Simulation summary

r2SCAN meta-GGA gives the recoil ejection of Cl from the surface of Si(100)-(2×1) surface with all dimers doubly occupied by Cl (one per dimer atom) (kick 25° from the outward normal at a random open azimuth to the Cl atom, which has 1 Cl-Si bond to the surface and is outermost, 1.18 nm² cell at 0 K) (remark: on a coarse k-mesh that may miss the band edges) a calculated band-gap energy of the slab before the impulse is applied of 1.54 eV.